InGaZnO4 (amorphous, quench rate = 3 K/ps), O atom (neighbours Ga at 1.82 Å (which has 4 O), Zn at 2.04 Å (4 O), In at 2.15 Å (5 O); 4.0 Å from the defect) at an O vacancy (charge 0; the missing O was bonded to 2 In and 1 Zn; nearest metals Zn at 1.6 Å, In at 1.9 Å, In at 1.9 Å, Ga at 3.3 Å and Zn at 3.6 Å), smeared by 1 eV, energy axis anchored to the peak position measured for ZnO
functional: r²SCAN with half a core hole
remark: not checked against measurements; a learned potential made the glass
σ_peak of the O K-edge absorption (single peak): 1.09 Mb

amorphous Ga-Zn mixed oxide with a molar Ga-to-Zn ratio of 5:1, O atom (neighbours Ga at 1.79 Å (which has 4 O), Zn at 1.94 Å (5 O), Ga at 1.97 Å (6 O)), pristine structure from quench run 3, 1 eV line broadening, absolute energy scale set by the measured peak of ZnO
functional: LAK with a full core hole on r²SCAN geometries
remark: not checked against measurements; a learned potential made the glass
O K-edge XAS peak cross-section (1st of 5 peaks): 1.07 Mb
O K-edge absorption cross section at the 2nd of 5 peaks: 0.82 Mb
O K-edge absorption cross section at the 3rd of 5 peaks: 0.58 Mb
O K-edge XAS peak cross-section (peak 4 of 5): 0.50 Mb
O K-edge XAS peak cross-section (peak 5 of 5): 0.45 Mb

amorphous Ga-Zn mixed oxide with a molar Ga-to-Zn ratio of 1:2, O atom (neighbours Ga at 1.80 Å (which has 4 O), Zn at 2.02 Å (4 O), Zn at 2.02 Å (5 O)), pristine structure from quench run 2, 1 eV line broadening, absolute energy scale set by the measured peak of ZnO
functional: LAK with a full core hole on r²SCAN geometries
remark: not checked against measurements; a learned potential made the glass
O K-edge XAS peak cross-section (1st of 3 peaks): 1.36 Mb
O K-edge absorption cross section at the 2nd of 3 peaks: 0.93 Mb
O K-edge absorption cross section at the 3rd of 3 peaks: 0.43 Mb

amorphous InGaZnO_x (In/Ga/Zn molar ratio 1/4/1), O atom (neighbours Ga at 1.85 Å (which has 4 O), Ga at 1.98 Å (5 O), In at 2.20 Å (6 O), Zn at 2.24 Å (5 O)), pristine structure from quench run 3, 1 eV line broadening, absolute energy scale set by the measured peak of ZnO
functional: LAK with a full core hole on r²SCAN geometries
remark: not checked against measurements; a learned potential made the glass
O K-edge XAS peak cross-section (1st of 2 peaks): 1.47 Mb
O K-edge absorption cross section at the 2nd of 2 peaks: 0.34 Mb

amorphous In-Zn oxide (In:Zn = 1:1), O atom (neighbours In at 2.14 Å (which has 5 O), In at 2.15 Å (4 O), In at 2.16 Å (4 O); 1.53 Å from the defect) at an O vacancy (charge +2; the missing O was bonded to 4 In; nearest metals In at 1.7 Å, In at 2.5 Å, In at 2.7 Å, In at 2.7 Å and Zn at 3.5 Å), 1 eV broadening, energy scale calibrated to ZnO's measured peak
functional: LAK with a full core hole on r²SCAN geometries
remark: not checked against measurements; a learned potential made the glass; the structure isn't a minimum in HSE06
O K-edge XAS peak cross-section (1st of 2 peaks): 1.38 Mb
O K-edge absorption cross section at the 2nd of 2 peaks: 0.62 Mb

amorphous In-Ga mixed oxide with a molar In-to-Ga ratio of 3:1, O atom (neighbours Ga at 2.04 Å (which has 5 O), In at 2.15 Å (6 O), In at 2.18 Å (6 O), In at 2.22 Å (6 O)), pristine structure from quench run 5, 1 eV line broadening, absolute energy scale set by the measured peak of ZnO
functional: r²SCAN with a full core hole
remark: not checked against measurements; a learned potential made the glass
O K-edge XAS peak cross-section (1st of 3 peaks): 1.19 Mb
O K-edge absorption cross section at the 2nd of 3 peaks: 0.59 Mb
O K-edge absorption cross section at the 3rd of 3 peaks: 0.84 Mb

amorphous InGaZnO_x (In/Ga/Zn molar ratio 2/2/1), O atom (neighbours Zn at 1.91 Å (which has 4 O), Zn at 1.95 Å (5 O), In at 2.05 Å (5 O)), lower-energy rearrangement of defect-free quenched sample 5, with a broadening of 1 eV, photon energies calibrated to the peak measured for ZnO
functional: r²SCAN with half a core hole
remark: not checked against measurements; a learned potential made the glass
O K-edge XAS peak cross-section (1st of 5 peaks): 0.68 Mb
O K-edge absorption cross section at the 2nd of 5 peaks: 0.93 Mb
O K-edge absorption cross section at the 3rd of 5 peaks: 0.88 Mb
O K-edge XAS peak cross-section (peak 4 of 5): 0.80 Mb
O K-edge XAS peak cross-section (peak 5 of 5): 0.44 Mb

amorphous InGaZnO_x (In/Ga/Zn molar ratio 5/1/3), O atom (neighbours Ga at 1.79 Å (which has 4 O), Zn at 1.92 Å (5 O), In at 2.20 Å (6 O)), pristine structure from quench run 5, 1 eV line broadening, absolute energy scale set by the measured peak of ZnO
functional: LAK with a full core hole on r²SCAN geometries
remark: not checked against measurements; a learned potential made the glass
O K-edge XAS peak cross-section (1st of 3 peaks): 1.09 Mb
O K-edge absorption cross section at the 2nd of 3 peaks: 0.68 Mb
O K-edge absorption cross section at the 3rd of 3 peaks: 0.41 Mb

amorphous InGaZnO_x (In/Ga/Zn molar ratio 2/1/2), O atom (neighbours Ga at 1.82 Å (which has 4 O), Ga at 1.87 Å (4 O), Zn at 2.01 Å (5 O)), pristine structure from quench run 5, 1 eV line broadening, absolute energy scale set by the measured peak of ZnO
functional: LAK with a full core hole on r²SCAN geometries
remark: not checked against measurements; a learned potential made the glass
O K-edge XAS peak cross-section (1st of 3 peaks): 1.32 Mb
O K-edge absorption cross section at the 2nd of 3 peaks: 0.45 Mb
O K-edge absorption cross section at the 3rd of 3 peaks: 0.41 Mb

am-Ga2O3, O atom (neighbours Ga at 1.85 Å (which has 4 O), Ga at 1.87 Å (4 O), Ga at 1.95 Å (5 O); 3.12 Å from the defect) at an O vacancy (charge 0; the missing O was bonded to 3 Ga; nearest metals Ga at 1.6 Å, Ga at 1.7 Å, Ga at 1.8 Å, Ga at 3.2 Å and Ga at 3.4 Å), smeared by 1 eV, energy axis anchored to the peak position measured for ZnO
functional: r²SCAN with a full core hole
remark: not checked against measurements; a learned potential made the glass
O K-edge XAS peak cross-section (1st of 4 peaks): 1.09 Mb
O K-edge absorption cross section at the 2nd of 4 peaks: 0.76 Mb
O K-edge absorption cross section at the 3rd of 4 peaks: 0.98 Mb
O K-edge XAS peak cross-section (peak 4 of 4): 0.45 Mb